First-principles data

Formula; System; Functional; Remark; Relaxation of the metal-layer spacing d_7,8 compared with the bulk crystal (first layer on the side with the higher vacuum energy level) [%]
T-phase (P42/nmc) Hf₀.₅Zr₀.₅O₂ (100) film with 8 layers of metal ions and vacuum on both sides; indices based on a 3.6 × 3.6 × 5.2 Å unit cell, alternating Hf/Zr layers, 3 extra O (peroxo) per 37 Å² on each side; r2SCAN+rVV10; "not checked against measurements; it may have no barrier to the lower form; only metastable"; -2.9